Calculated properties

r2SCAN with semicore states gives an O atom (bonded to 1 In, 1 Ga and 2 Zn at 1.92 to 2.13 Å) in InGaZnO₄ quenched into the amorphous state at 3 K ps⁻¹ (defect-free, quenched sample 7) (remark: such values missed their lab check; a learned potential made the glass) a ¹⁷O quadrupole coupling constant (C_Q) of -2.17 MHz.